Calculated properties

Q: What does r2SCAN+rVV10 give for the reaction O-H* + Ta(NMe2)5 → O-Ta(NMe2)4* + HNMe2 (first ligand exchange) on monoclinic HfO$_{2}$(-111) with hydroxyl coverages of 2.3 OH/nm² (terminal) and 2.3 OH/nm² (bridging) (periodic surface cell, 1.31 nm²)?
A: The QTAIM (Bader) charge of the reacting Ta atom at the transition state is 2.75 e and the QTAIM (Bader) charge of the reacting N atom at the transition state is -1.20 e.

Q: What does r2SCAN+rVV10//rev-vdW-DF2 give for adsorbed layer of O atoms on Co/Si-terminated CoSi$_{2}$(110) (cell cross-section 1.21 nm^2) (remark: not checked against measurements; the surface itself rearranges; at best metastable in rev-vdW-DF2; the program warned about an electronic state; may be far too high, as forms that rebuild the surface were set aside)?
A: The E$_{form}$ per adsorbate (mean, 19.8 nm⁻², O$_{2}$(g) reference) is -3.43 eV.

Q: What does HSE06 give for an interstitial O atom (O$_{\mathrm{i}}$) in arsenic(III) selenide (C2/m) (μ$_{i}$ = μ$_{i}$(pure element) for every species) (remark: a lower state may be missing; not checked against measurements)?
A: The defect formation energy at mid-gap is -0.35 eV, the ground-state defect charge for E$_{F}$ − E$_{V}$ = E$_{g}$/2 is 0.00 e, the E$_{f}$(q = 0, E$_{F}$ = E$_{VBM}$) is -0.35 eV and the E$_{f}$(q = -2, E$_{F}$ = E$_{VBM}$) is 0.77 eV.

Task: estimate the DD-r2SCAN result for interstitial Ti in wurtzite GaN (P63mc) (in its lowest form at each charge) (remark: not checked against measurements).
Answer: algebraically smallest eigenvalue of P$_{ij}$, the elastic dipole tensor, in the +3 charge state with E$_{F}$ at the valence-band edge (positive if the crystal expands) 14.0 eV, elastic dipole tensor, middle principal component, q = +3, E$_{F}$ at VBM, positive if the defect expands the lattice 24.5 eV and highest elastic dipole principal value for the defect with charge +3, Fermi level at the top of the valence band (expansion positive) 24.6 eV

Q: What does HSE06 (partly with r2SCAN force constants) + T-matrix and Boltzmann transport give for Be on Zn's site in ZnInGaO4 (R3m) (ordered model, neutral, 1e20 defects/cm³) (remark: the same calculation in r2SCAN missed its lab check; the real, disordered material conducts heat much less well)?
A: The average phonon-defect relaxation rate 1/τ at 0.5 THz, force-constant change only is 0.012 ns⁻¹, the average phonon-defect relaxation rate 1/τ at 1 THz, force-constant change only is 0.13 ns⁻¹, the average phonon-defect relaxation rate 1/τ at 1.5 THz, force-constant change only is 0.61 ns⁻¹, the average phonon-defect relaxation rate 1/τ at 2 THz, force-constant change only is 1.5 ns⁻¹, the average phonon-defect relaxation rate 1/τ at 3 THz, force-constant change only is 33 ns⁻¹ and the average phonon-defect relaxation rate 1/τ at 4 THz, force-constant change only is 39 ns⁻¹.

Q: What does PBEsol give for the band of the scissor of SiH2 bonded to two Ge (one mode per cell) at the reacting site before the step Cl* + H* → HCl(g) (with both atoms from the first of two neighbouring top atoms that aren't dimerised (SiH-Cl and SiH-H); each site atom also has an outer H) on otherwise H-covered Ge(001)-2×1, with its top layer of Si (supercell cross-section 2.6 nm²)?
A: The harmonic frequency is 849 cm-1.

Task: estimate the r²SCAN result for wurtzite ZnO with Mg on 33.3% of the cation sites ((0001) film at +2% biaxial strain, one quasi-random Zn32Mg16O48 cell, uniform polarization reversal through the layered hexagonal structure) (remark: the same calculation in r2SCAN+rVV10 missed its lab check; real films switch at far lower fields).
Answer: intrinsic coercive field for forward switching, from the steepest slope of the energy path 14.5 MV/cm and intrinsic switching field from the maximum slope of the energy path, backward 14.5 MV/cm

Task: estimate the r2SCAN+rVV10 result for a free-standing Hf$_{0.5}$Zr$_{0.5}$O$_{2}$ slab (parent phase: monoclinic P21/c, orientation: (-111), cation layers: 5) (Hf/Zr in alternate layers, double-sided adsorption, 1 HCl per side, cell area 44 Å²) (remark: not checked against measurements).
Answer: surface relaxation of the metal-layer spacing d_1,2 compared with the bulk crystal (first layer outermost, mean of both surfaces) -0.6 % and surface relaxation of the metal-layer spacing d_2,3 compared with the bulk crystal (first layer outermost, mean of both surfaces) 0.1 %

Task: estimate the HSE06 result for nitrogen incorporated in place of oxygen in an amorphous Ga-Zn-O network (Ga-to-Zn ratio of 1 to 2) (at an O site with original Zn–O bond lengths of 1.96, 1.97, 1.99 and 2.00 Å) (remark: a learned potential made the glass; not checked against measurements, and a related check on crystals missed; a single hole may be bound too weakly; one site in one model).
Answer: U_eff 1.00 eV

Task: estimate the scalar-relativistic Hartree-Fock result for an isolated pair of neutral Na atoms (lowest electronic state found, relative to the separate atoms) (remark: not checked against measurements).
Answer: interatomic potential at 2.4 Å 0.514 eV and interatomic potential at 2.6 Å 0.256 eV

Q: What does rev-vdW-DF2 give for the reaction Si(CH3)3(N(C(CH3)(NCH3))(CH3))* → Me-amd* + Si(CH3)3* on Cu(111) (Me-amd: N,N'-dimethylacetamidinate) (remark: this method missed its lab check)?
A: The forward barrier E$_{a}$,fwd, referenced to the adsorbed reactant is 1.29 eV and the transition-state level on the energy profile, with the gas-phase reactant as zero is 0.32 eV.

Task: estimate the harmonic transition-state theory on RPBE//rev-vdW-DF2 result for the step in which adsorbed AlH(CH$_{3}$)$_{2}$F and adsorbed RhF$_{5}$ react to give adsorbed Al(CH$_{3}$)$_{2}$F and adsorbed RhHF$_{5}$ on Al/Rh-terminated RhAl(110) (remark: a pose with a barely broken bond is lower; only an estimate, as no saddle converged; further bonds break past the saddle).
Answer: log₁₀(k$_{1}$/s⁻¹), forward step, per site with θ = 1 for each adsorbed reactant, T = 200 °C -7.0, log₁₀(k$_{1}$/s⁻¹), forward step, per site with θ = 1 for each adsorbed reactant, T = 300 °C -4.0 and log₁₀(k$_{1}$/s⁻¹), forward step, per site with θ = 1 for each adsorbed reactant, T = 400 °C -1.8

Q: What does r2SCAN+rVV10 give for Lu-doped rocksalt AlN with 33.3% of the cation sites substituted (unstressed, disorder represented by a single Al$_{32}$Lu$_{16}$N$_{48}$ quasirandom cell)?
A: The average Bader charge per Al atom is 2.51 e, the average Bader charge per Lu atom is 1.95 e and the average Bader charge per N atom is -2.32 e.

Task: estimate the PBEsol result for the polar Pca2₁ phase of HfO$_{2}$ with 12.5 cat.% Al and compensating vacancies on 3.12% of O sites ((111) film, 0% biaxial strain, Hf$_{28}$Al$_{4}$O$_{62}$ SQS cell, single domain, axis 1 = long axis, axis 3 ∥ P (fluorite reference)) (remark: not checked against measurements; a more distorted form of the stress-free polar phase is lower).
Answer: piezoelectric tensor component e$_{33}$ -2.37 C/m2, piezoelectric tensor component e$_{31}$ -2.26 C/m2, piezoelectric tensor component e$_{32}$ -1.75 C/m2, piezoelectric tensor component e$_{15}$ -0.24 C/m2 and piezoelectric tensor component e$_{24}$ 0.48 C/m2

Task: estimate the LAK result for tetragonal dichromium boride (DFT-r2SCAN optimised crystal structure) (remark: the lattice has imaginary phonons at 295 K in one or more functionals).
Answer: Fermi velocity averaged over the Fermi surface 3.54 ×10⁵ m/s

Task: estimate the ωB97X-D3(BJ) result for gaseous TaCl4(NEt2)⁺ (doublet, cation of: tetrachloro(diethylamido)tantalum) (remark: the ion is at best metastable).
Answer: length of the shortest bond between central Ta and ligand Cl 2.223 Å, longest Ta(center)–Cl(ligand) distance 2.292 Å, distance between the tantalum and nitrogen atoms 2.165 Å, smallest ∠(Cl–Ta–Cl) 97 degrees, widest Cl–Ta–Cl angle 156 degrees and smallest ∠(Cl–Ta–N) 78 degrees

Q: What does r²SCAN give for As at the Al position (AsAl) in corundum (aluminium oxide) (charge -2, atom: O with 3 Al at 1.82 to 1.91 Å and 1 As at 2.00 Å, 2.0 Å from the defect)?
A: The net Bader charge on O in the ground state is -1.56 e and the Δq$_{Bader}$(O) relative to the pristine bulk is 0.11 e.

Q: What does B3LYP-D4/C-PCM give for the second transition state in the aqueous cleavage of the Hf-O bond of Hf(OH)3-OTi(OH)3 (a cluster model of doped or mixed HfO2) by H3PO4 (3 further explicit waters, etchant at 1 mol/L, a path on which the metal first binds the new group; at this point: 2 H transfers)?
A: The interatomic distance r(Hf-O) for the bond to the departing group is 2.055 Å and the imaginary-mode frequency ν$_{i}$ (magnitude) is 272 cm-1.

Q: What does PBE0-D3(BJ)//ωB97X-D3(BJ) give for the gas-phase dissociative ionization e⁻ + MoO2Cl → MoO2 + Cl⁺ + 2 e⁻ (remark: not checked against measurements)?
A: The thermochemical reaction threshold ΔE(0 K) is 17.50 eV.

Q: What does optB88-vdW//rev-vdW-DF2 give for the reaction CHC* → CH* + C* on Hf/N-terminated HfN(100) (remark: the same calculation in rev-vdW-DF2 missed its lab check; the program warned about an electronic state)?
A: The forward barrier E$_{a}$,fwd, referenced to the adsorbed reactant is 2.76 eV.

Task: estimate the rev-vdW-DF2 result for nickel dibromide (R-3m) (remark: open d shells are described poorly without a U; only collinear orders in a small cell were searched).
Answer: net magnetic moment per f.u. 0.00 μB and maximum atomic magnetic moment μ$_{max}$ 1.36 μB
Measurements on it find an ordered moment of 2 μB (CdCl2 type, for Ni).

Task: estimate the ωB97M-V//ωB97X-D3(BJ) result for the gas-phase dissociation i-C3F7 → CF3CCF3 + F (parent molecule: heptafluoroisopropyl radical) (remark: not checked against measurements).
Answer: ΔE$_{diss}$(0 K) 5.19 eV

Task: estimate the ωB97M-V//PBE0-D3(BJ) result for the gas-phase reaction CH3CH(CH3)OH → CH3CHCH2 + H2O (remark: this method missed its lab check on main-group barriers).
Answer: activation enthalpy at 298 K (one step) 264.4 kJ/mol

Q: What does scalar-relativistic PBE0 give for an isolated system of one neutral germanium atom and one neutral thallium atom (zero of energy at infinitely separated atoms, lowest electronic state obtained) (remark: not checked against measurements)?
A: The interatomic potential at 0.35 Å is 8944.3 eV, the interatomic potential at 0.4 Å is 6161.5 eV, the interatomic potential at 0.45 Å is 4357.9 eV, the interatomic potential at 0.5 Å is 3113.2 eV, the interatomic potential at 0.6 Å is 1643.2 eV and the interatomic potential at 0.7 Å is 934.3 eV.

Task: estimate the r2SCAN+rVV10//rev-vdW-DF2 result for the (201) surface of CoSi (P213) (outer planes as cut: Co/Co/Co/Co at depths of 0.0/0.2/0.6/0.7 Å) (remark: not checked against measurements).
Answer: work function φ 4.48 eV
In the lab, CoSi (P213) shows a work function of 4.87 eV (polycrystal).

Q: What does PBEsol + Landauer transport give for the C11b MoSi2(110) / 4 atomic planes of hcp Ti(0001) / C11b MoSi2(110) junction (listed from the bottom up, matched at 3:7:3 surface cells, strained by up to 0.6%, each crystal's close-packed rows turned from the last one's by 19° then 19°) (remark: the same calculation in r2SCAN missed its lab check on sharp joins of pure metals; an idealized interface; sensitive to the cell, as the crystal has few channels)?
A: The resistance–area product (RA) is 20.9 fΩ m², the mean reflection coefficient for electrons is 71.3 % and the Landauer conductance divided by cross-sectional area is 0.03404 ×10¹⁵ S/m².

Task: estimate the HSE06 result for a vacancy on the Zn sublattice (VZn) in wurtzite zinc(II) oxide (P6$_{3}$mc) (total spin moment of 1 μB in the -1 charge state and 0 μB in the -2 charge state) (remark: the carrier changes its orbital on the way; such barriers missed their lab check, and real ones can be far lower).
Answer: classical e⁻ capture barrier (CCD curve crossing, q$_{initial}$ = -1) 0.08 eV, Marcus-theory energy barrier to electron capture, initial charge -1 0.20 eV and Marcus-theory energy barrier to hole capture, initial charge -2 0.06 eV

Task: estimate the r²SCAN result for an interstitial Co atom (Co$_{\mathrm{i}}$) in diniobium nitride (P-31m) (remark: not checked against measurements).
Answer: solution energy of Co relative to bulk Co 3.51 eV

Q: What does RPBE//rev-vdW-DF2 give for the elementary step CNH$_{2}$* + * → CNH* + H* on TaSi$_{2}$(10-12) with Si termination (remark: the surface itself rearranges)?
A: The forward barrier E$_{a}$,fwd, referenced to the adsorbed reactant is 1.02 eV.

Q: What does r²SCAN give for the asymmetric 48.9° grain boundary (1 -4 0)/(-10 -2 7) (Σ51) in CsCl-type ScAl (remark: not checked against measurements; a lower structure may exist; may depend on the cell's size)?
A: The GB energy is 0.73 J m-2.

Q: What does ωB97M-V//ωB97X-D3(BJ) give for MnOF⁻(g) → MnF⁻(g) + O(g) (remark: not checked against measurements)?
A: The dissociation energy at 0 K is 4.96 eV.

Q: What does r2SCAN+rVV10 give for antipolar orthorhombic (Pbca) ZrO$_{2}$ doped with 6.25 cat.% Si (coherent with the (001) plane of the polar phase at +2% biaxial strain, in its own most stable orientation, one SQS supercell (Zr$_{30}$Si$_{2}$O$_{64}$)) (remark: not checked against measurements)?
A: The energy difference ΔE w.r.t. the monoclinic (m) film is 89.3 meV per formula unit.